[DFT (r2SCAN)] TiVN in No. 156, (11-20) face, 8.7 Å film: magnetic moment per atom = 0.22 Bohr magnetons per atom
[PBEsol+SOC] Ba2UMnO6 in No. 225: magnetic moment per atom = 0.49 Bohr magnetons per atom
[hybrid DFT (HSE06)] CoPt4Ni4 in No. 139, (100) face, 7.9 Å film: magnetic moment per atom = 0.91 Bohr magnetons per atom
[DFT (r2SCAN)] WVO4 in No. 60, (010) face, 16.6 Å film (remark: not the ground state; doubtful: the cells may be in different spin or electronic states, so their differences needn't come from the stated change): magnetic moment per atom = 0.39 Bohr magnetons per atom
[hybrid DFT (HSE06)] MgMnSi in No. 129, (100) face, 5.7 Å film (remark: doubtful: the result may owe much to the strain of another method's geometry): magnetic moment per atom = 1.22 Bohr magnetons per atom
[r2SCAN+rVV10] MnAu4Ag in No. 123, (101) face, 12.5 Å film (remark: not the ground state): magnetic moment per atom = 0.76 Bohr magnetons per atom
[DFT (r2SCAN)] Fe2PtPd in No. 123, (110) face, 5.7 Å film: magnetic moment per atom = 1.80 Bohr magnetons per atom
[DFT-PBEsol] V3Ga2, slab model of the (100) surface, about 10 Å thick, with Al for the outermost Ga (remark: doubtful: the cells may be in different spin or electronic states, so their differences needn't come from the stated change): magnetic moment per atom = 0.02 Bohr magnetons per atom
[HSEsol] CdCo2F6 in No. 162, (10-10) face, 4.5 Å film: magnetic moment per atom = 0.67 Bohr magnetons per atom
[hybrid DFT (HSE06)] Li2TlMnBr6 in P-1, (100) surface, 20.8 Å film: magnetic moment per atom = 0.40 Bohr magnetons per atom
[MS-B86bl] TiMnRuAl in No. 216, (110) face, 8.4 Å film (remark: doubtful): magnetic moment per atom = 0.67 Bohr magnetons per atom
[hybrid DFT (HSE06)] Tl4Cr2F2ICl5 in C2/m: magnetic moment per atom = 0.57 Bohr magnetons per atom
[TASK] TbNbO4 in C2/c: magnetic moment per atom = 1.00 Bohr magnetons per atom
[DFT (r2SCAN)] Fe3Co4Ge2 in No. 164, (0001) face, 14.8 Å film: magnetic moment per atom = 1.62 Bohr magnetons per atom
[DFT-PBEsol] TiVO4 in Imm2, (010) surface, 5.6 Å film: magnetic moment per atom = 0.14 Bohr magnetons per atom
[DFT (r2SCAN)] FeZn in No. 123, (101) face, 10.5 Å film: magnetic moment per atom = 1.26 Bohr magnetons per atom
[vdW-DF-C09] Fe (iron) in No. 225 (remark: doubtful): magnetic moment per atom = 0.20 Bohr magnetons per atom [experimental value: Fe (bcc, Im-3m): saturation moment per atom 2.2 μB]
[DFT (r2SCAN)] PtNi2Cu3 in No. 187, (11-20) face, 3.9 Å film: magnetic moment per atom = 0.32 Bohr magnetons per atom
[HSEsol] Eu2PBr in No. 166, (10-10) face, 3.6 Å film: magnetic moment per atom = 3.49 Bohr magnetons per atom
[r2SCAN+rVV10] RuCo2Ag in No. 156, (11-20) face, 7.9 Å film: magnetic moment per atom = 1.23 Bohr magnetons per atom
[HSE12s] Mg6MnGa2, slab model of the (10-10) surface, about 14 Å thick (on the ordered crystal's own axes), with In for the outermost Ga: magnetic moment per atom = 0.48 Bohr magnetons per atom
[vdW-DF] Nb4V2C3, slab model of the (10-10) surface, about 9 Å thick ({11-20} on the underlying hexagonal axes), with W for the outermost Nb: magnetic moment per atom = 0.08 Bohr magnetons per atom
[vdW-DF-cx] BaAuNiF6 in No. 5: magnetic moment per atom = 0.11 Bohr magnetons per atom
[DFT-PBEsol] Cu2MoO5 in No. 12: magnetic moment per atom = 0.03 Bohr magnetons per atom